Simulation summary

Formula & Space group & System & Functional & Remark & Formation energy [eV atom⁻¹] \\
\hline
ordered Sn$_{0.5}$Si$_{0.125}$Ge$_{0.375}$ & R3m & - & MS1 & - & 0.13 \\
Fe1 Pd2 Ti1 & I4/mmm & - & PBEsol & - & -0.42 \\
PtSn4S10 & P-3m1 & - & rev-vdW-DF2 & - & -0.50 \\
Al3 As2 Sb1 & P$\bar{3}$m1 & - & RPA@r²SCAN & - & -0.23 \\
perchloronaphthalene & P2$_1$/c & - & HSE06+D3(BJ) & doubtful: it includes the strain energy of another functional's geometry & -0.03 \\
In1 Ir1 Mg1 Zr1 & F$\bar{4}$3m & - & HSE06 & - & -0.64 \\
ordered ZrSiTe$_{0.5}$Se$_{0.25}$S$_{0.25}$ & Aem2 & - & r2SCAN & doubtful: it includes the strain energy of another functional's geometry & -1.05 \\
Ir2 W1 & C2/m & - & r²SCAN+rVV10 & doubtful: it includes the strain energy of another functional's geometry & -0.22 \\
Cu1 Ta1 Te5 & Cmcm & - & rVV10 & - & -0.12 \\
AgCuHgGeTe4 & Ama2 & - & PBEsol & - & -0.01 \\
Ir1 Sc3 Zn2 & I4/mmm & I4/mmm ordered phase, 67% dissimilar pairs & PBEsol & - & -0.62 \\
Al2 As1 Ga1 P2 & Imm2 & - & WC & - & -0.50 \\
AgInSiSe4 & I-4 & - & MS2 & - & -0.41 \\
As1 Cu1 In2 Se2 & I$\bar{4}$m2 & - & r²SCAN+SOC & - & -0.49 \\
Au2 Ni2 W1 & C2/m & - & OFR2 & doubtful: it includes the strain energy of another functional's geometry & 0.15 \\
ordered In$_{0.75}$Al$_{0.25}$P$_{0.5}$Sb$_{0.5}$ & C2 & - & r2SCAN & - & -0.28 \\
Ag1 Cu3 Ru2 & Amm2 & - & LDA & doubtful: it includes the strain energy of another functional's geometry & 0.48 \\
Fe1 O3 Sc1 & P4mm & - & LDA & doubtful: it includes the strain energy of another functional's geometry & -2.50 \\
Hf2S2TeSe & Imm2 & - & r2SCAN & - & -1.52 \\
Ba2 Se3 & P$\bar{1}$ & - & PET-OMAD-S (machine-learned potential) & - & -1.60 \\
Ga3 Ni2 Ti3 & P$\bar{6}$2m & - & rev-vdW-DF2 & doubtful: it includes the strain energy of another functional's geometry & -0.50 \\
Sc4AsTeSe3 & P1 & P1 order & PET-OMAD-S (machine-learned potential) & - & -1.51 \\
Al1 Co3 Y2 & R$\bar{3}$m & - & PET-OMat-S (machine-learned potential) & - & -0.30 \\
Ru5 Si4 Zr1 & P4/mmm & - & PBEsol & - & -0.66 \\
Ag4 In3 Sn3 & P3m1 & - & PET-OMat-S (machine-learned potential) & - & 0.01 \\
C2 Cr1 Mo2 N2 W1 & P$\bar{3}$m1 & - & PBEsol & - & -0.38 \\
Al2 As1 B6 P2 Sb5 & Cm & - & PET-OMAD-S (machine-learned potential) & - & 0.28 \\
Cu2Nb2SeS5 & Cm & - & SevenNet-0 (machine-learned potential) & - & -0.59 \\
C2 In1 Sn1 Ta4 & P$\bar{6}$m2 & - & RPA@r²SCAN & - & -0.46 \\
Cs2 Cu2 Te4 Zr1 & C222 & - & PET-OMat-S (machine-learned potential) & - & -0.78 \\
Au6 Sc1 Zn1 & C2/m & C2/m configuration & r2SCAN & doubtful: it includes the strain energy of another functional's geometry & -0.31 \\
Co5 Hf4 Y1 & P4/mmm & - & r2SCAN & - & -0.25 \\